Simulation summary

TlCuO (P4322); r²SCAN; mass density: 7.623 g/cc; average nearest-neighbour interatomic distance: 2.069 Å; lattice parameter along the a axis: 5.267 Å; length of lattice vector c: 8.919 Å; avg. NN distance at the Tl site (2 neighbors): 2.617 Å
manganese telluride (MnTe) (P63/mmc); vdW-DF; net magnetization: 0.00 μB/atom